First-principles data

[r2SCAN molecular dynamics] clean monoclinic HfO₂(-111) surface, one impact of a neutral 25 eV Xe atom, incident along the normal, on a line that passes 0.80 Å from O 1.2 Å below the top and 1.59 Å from Hf 1.2 Å below the top, slab at 0 K, depths below the host's highest atom, negative above it (remark: one trajectory, not a mean): kinetic energy of the target slab 343.6 fs into the simulation = 9.47 eV, kinetic energy of the target slab 385.6 fs into the simulation = 6.98 eV